DFT results

BaCrS2 (P4/nmm), +3% biaxial strain in the (001) plane / r²SCAN+SOC / net magnetic moment 1.00 μB/atom
trigonal HgInTeI (#156) / DD-RSH-CAM / computed smallest direct gap 1.715 eV
hexagonal V5Ge (#189) / HISS / computed band gap 0.00 eV
tetragonal MgCd4O5 (#87), [100] axis strained uniaxially by +2% / DFT (PBEsol) / density of states within about 0.2 eV of the Fermi level 0.117 states/eV per atom / energy relative to the unstrained cell 1.933 meV/atom / uniaxial stress, positive in tension 2.555 GPa
orthorhombic Ge2SeTe (#31) / r²SCAN+rVV10 / mean electron effective mass 0.31 m_e
NbMo2Se2Te4 (P3m1) / rev-vdW-DF2 / formation energy -0.45 eV/atom
tetragonal VAu5As (#123) / DFT (r2SCAN) (remark: not the ground state) / formation energy 0.09 eV/atom
orthorhombic Si2CP4 (#41) / DFT (r2SCAN) / formation energy 0.29 eV/atom
SrSnSe2 (Pmc21) / DFT (r2SCAN) / lattice constant a 4.342 Å / lattice constant b 4.442 Å / lattice constant c 12.53 Å / density 5.008 g/cm³ / mean distance to the nearest neighbour 2.879 Å
LiMgPdPb (F-43m) / hybrid DFT (HSE06) / computed band gap 0.00 eV
monoclinic Nb2Se3 (#11), +2.4% (100) biaxial strain / r²SCAN+SOC / density of states within about 0.2 eV of the Fermi level 0.491 states/eV per atom
orthorhombic YAlO3 (yttrium monoaluminate) (#62), +0.5% (001) biaxial strain / DFT (r2SCAN) / hole mass (harmonic mean over directions) 1.194 m_e / energy relative to the unstrained cell 0.502 meV/atom / mean in-plane stress, positive in tension 1.856 GPa
rhombohedral LaYScAlO6 (#146) / r²SCAN+rVV10 / computed band gap 4.83 eV
orthorhombic TiSiO4 (titanium orthosilicate) (#65) / DFT (PBEsol) (remark: doubtful: two programs disagree under PBEsol) / static dielectric constant 125.7; vs experimental value: Ti0.5Si0.5O2 (alloy): static permittivity = 23 (sol-gel film calcined at 600 C, 0.5 kHz to 13 MHz, approximate)
Al7Bi3As2Sb2 (R3m) / PET-MAD-S 1.6 (machine-learned potential) / formation energy -0.20 eV/atom
C15 UOs2 / PBEsol+U / density of states within about 0.2 eV of the Fermi level 1.974 states/eV per atom / spin polarisation near the Fermi level 11.71 % / largest spin moment on one atom 1.130 μB